Computed values

second transition state in the aqueous cleavage of the In-O bond of In(OH)2(H2O)-OZn(OH)(H2O)2 (a cluster model of an oxide of In, Ga, Zn or Sn, such as IGZO or ITO) by HCl, 3 further explicit waters, etchant at 1 mol/L, its parts already together, a path on which the metal first binds the new group; at this point: In-O breaks; B3LYP-D4/C-PCM; In–O distance to the leaving group 2.978 Å; modulus of the imaginary frequency ω_i 95 cm⁻¹